Formula	Case	Method	Remark	Result
Bi_In in free-standing monolayer InSe	-	dielectric-dependent range-separated hybrid r2SCAN	such values missed their lab check	E(2+/+) - E_VBM 0.43 eV; E_CBM - E(2+/+) 2.75 eV; absolute (+2/+1) transition level (vacuum level = 0) -6.52 eV; E(+/0) - E_VBM 0.96 eV; E_CBM - E(+/0) 2.21 eV; absolute (+1/0) transition level (vacuum level = 0) -5.98 eV
amorphous InGaZnO_x (In/Ga/Zn molar ratio 2/1/1)	Ga atom (bonded to 4 O; 2.78 Å from the defect) at an O vacancy holding one H (charge +1; as H on metal; the missing O was bonded to 2 In and 1 Ga; nearest metals In at 2.1 Å, In at 2.1 Å, Ga at 2.8 Å, Zn at 3.7 Å and Ga at 3.9 Å)	LAK on r2SCAN geometries	such values missed their lab check; a learned potential made the glass; includes a lasting rearrangement of the glass	C_Q(⁷¹Ga) -13.5 MHz
the reaction cyclo[C(CHCH)CCHCHCHCH]* + O* → cyclo[C(CCH)CCHCHCHCH]* + OH* on Ru(10-15)	-	harmonic transition-state theory on optB88-vdW//rev-vdW-DF2	the same calculation in rev-vdW-DF2 missed its lab check on barriers	log10 of the forward rate constant in site⁻¹ s⁻¹ at 200 °C and unit coverages -0.8; log10 of the forward rate constant in site⁻¹ s⁻¹ at 300 °C and unit coverages 1.7; log10 of the forward rate constant in site⁻¹ s⁻¹ at 400 °C and unit coverages 3.4; log10 of the reverse reaction rate per site in s⁻¹ at unit coverages and 300 °C 1.2
rutile TiO2 with 4 Ta for Ti and 1 Ti vacancy in 12 formula units	lowest arrangement found, stress-free, space group Pm, the ideal rutile cell's axes a ≤ b	PBEsol on r2SCAN+rVV10 geometries	not checked against measurements; the rutile cell can't hold a distortion that may lower it	average Born effective charge of O along the a axis -3.01 e; mean Born effective charge Z*bb of O -3.02 e; average Born effective charge of O along the c axis -3.21 e
the gas-phase dissociation TaCl4(OH) → TaCl4 + OH	-	B2GP-PLYP-D3(BJ)//ωB97X-D3(BJ)	not checked against measurements	energy required to break the bond at T = 0 K 4.44 eV
appearance of H⁺ from gaseous AlH2(AsH3) under electron impact (co-products: AlH(AsH3) + 2 e⁻)	-	ωB97M-V//ωB97X-D3(BJ)	not checked against measurements	minimum energy thermochemically required for the reaction at 0 K 15.61 eV
electron-attachment-induced fragmentation of vapor-phase PCl4 into PCl3⁻ and neutral Cl	-	PBE0-D3(BJ)//ωB97X-D3(BJ)	not checked against measurements	minimum energy thermochemically required for the reaction at 0 K -0.25 eV
polar Pca2₁ phase of Hf0.5Zr0.5O2 with 3.12 cat.% Y and H on 1.56% of anion sites	fully relaxed, single Zr16Hf15YO63H SQS	r2SCAN+rVV10	not checked against measurements	mean electronic dielectric constant 4.88